Computed values

formula	symmetry	case	functional	remark	result
orthorhombic Ge1 Ni1 Pt1 Si1	#31	under biaxial strain of -1.2% in the (001) plane	DFT (PBEsol)	-	density of states within about 0.2 eV of the Fermi energy 0.276 states/eV per atom; strain energy per atom 3.454 meV/atom; avg. in-plane stress (+ = tension) -3.151 GPa
rhombohedral Ag4 P1 Sb1 Sr1	#160	under biaxial strain of -2% in the (0001) plane	PET-OMat-S (machine-learned potential)	-	volume 21.6 Å³ per atom
palmierite-type Ba₃Nb₂O₈	-	+3% [11̄00] uniaxial strain	MACE-MPA-0 (machine-learned potential)	-	strain energy per atom 0.762 meV/atom; uniaxial normal stress (compression negative) 0.586 GPa
vacancy-ordered double perovskite Cs₂TeCl₆	-	-	HSE06@PBE	-	calculated E_g (direct) 3.647 eV
rhombohedral B1 In1 Sb2	#160	2 GPa	r2SCAN meta-GGA	-	calculated band-gap energy 0.00 eV
BaSrAl7Ge	P4mm	-	rSCAN	doubtful: it includes the strain energy of another functional's geometry	E_form -0.30 eV atom⁻¹
MgCuP	Pnma	-	DFT (PBE)	-	maximum first-shell Cu–neighbour separation r_max 2.477 Å
orthorhombic ordered Ge₀.₂₅Si₀.₇₅	#63	-	PET-OMat-S (machine-learned potential)	-	Debye temperature derived from elastic moduli 511.6 K
PtTe2	P-3m1	-	DFT-LDA	doubtful	mean carrier speed at the Fermi energy 5.378 10⁵ m/s
Mo2 Re1 S5 Se1	-	free-standing 2D crystal, uniaxial Δa/a_0 = +1%, with a the shortest lattice vector	DFT (PBEsol)	doubtful	work function Φ 4.36 eV
infinite-layer CaCuO₂	-	-	PET-OMat-S (machine-learned potential)	-	volume 12.0 Å³ per atom
orthorhombic Al3 Ru2 Ti1	#47	-	PET-OMat-S (machine-learned potential)	-	E_form -0.50 eV atom⁻¹
C15 ZrZn2	Fd-3m	-	optB88-vdW	-	density of states within about 0.2 eV of the Fermi energy 1.280 states/eV per atom
monoclinic ordered W₀.₅Mo₀.₅Te₂	#6	under biaxial strain of +3% in the (001) plane	PBE+D3(BJ)	-	volume 25.1 Å³ per atom
rhombohedral ordered CdS₀.₈Te₀.₂	#160	+1.5% [0001] uniaxial strain	DFT (PBEsol)	-	strain energy per atom 1.070 meV/atom; uniaxial normal stress (compression negative) 0.970 GPa
hexagonal Ir11 Ni1	#187	-	PET-OMat-S (machine-learned potential)	without LO-TO splitting	highest Γ-point phonon frequency 244 cm⁻¹